First-principles data

| Formula | Functional | Remark | Energy of a form that breaks surface bonds, relative to the lowest intact form [eV] |
|---|---|---|---|
| a 2-atom Pd cluster on Si(111), with one CH3 on each top Si atom | r²SCAN+rVV10 | a lower structure may have been missed; this method missed its lab check; reactions weren't searched for, so a lower one may exist | -0.12 |
| Pd_4 on single-layer MoTe2 | r²SCAN+rVV10 | this method missed its lab check; reactions weren't searched for, so a lower one may exist | -0.86 |